Simulation summary

Compound & System & Theory & Remark & Bader charge of the reacting Co atom at the transition state [e] \\
\hline
OH-terminated α-cristobalite SiO$_{2}$(101), 4.9 single SiOH/nm² & reaction O-Co(iPr-amd)* + H2O + H2O → O-Co(OH)* + HiPr-amd + H2O (co-reactant's ligand exchange; following O-H* + Co(iPr-amd)2 → O-Co(iPr-amd)* + HiPr-amd; the grafted Co is bonded to one O and one OH of the surface; iPr-amd = N,N'-diisopropylacetamidinato), 1.63 nm² supercell & r2SCAN+rVV10 & the reference surface isn't in its lowest form; the reference surface relaxed to a lower form & 1.33 \\